Computed values

Compound & Space group & Theory & Remark & Energy of formation [eV/atom] & experiment \\
\hline
Cd5Hg3O8 & P1 & DFT-LDA & doubtful: it includes the strain energy of another functional's geometry & -1.05 & - \\
langasite-type Sr$_{3}$Al$_{3}$Si$_{2}$NbO$_{14}$ & - & GGA-PBEsol & - & -3.04 & - \\
Ag$_{3}$PTe$_{4}$ & Pmn2$_{1}$ & vdW-DF & doubtful: it includes the strain energy of another functional's geometry & 0.13 & - \\
vanadium dioxide & Pbca & r²SCAN & - & -2.62 & VO2 (P21/c): formation enthalpy -715.5 kJ/mol (298 K) \\
CrNbN & P4/nmm & PET-OMat-S (machine-learned potential) & - & -0.69 & - \\
SnVWMoS$_{8}$ & Cm & DFT-LDA & doubtful: it includes the strain energy of another functional's geometry & -0.73 & - \\
Bi$_{2}$AuMg$_{6}$ & P$\bar{6}$2m & r2SCAN+SOC & doubtful: it includes the strain energy of another functional's geometry & -0.36 & - \\
Ca2CdAs2 & Cmc21 & GGA-PBEsol & - & -0.95 & - \\
La2Ru2Ir2AsP3 & C2 & MACE-MPA-0 (machine-learned potential) & - & -0.96 & - \\
Pt5Zn4Ga & P4/mmm & vdW-DF2 & doubtful: it includes the strain energy of another functional's geometry & -0.29 & - \\
AlRh$_{2}$Ta & P4/mmm & r²SCAN & - & -0.86 & - \\
Ti2W5 & R-3m & r2SCAN+SOC & - & -0.05 & - \\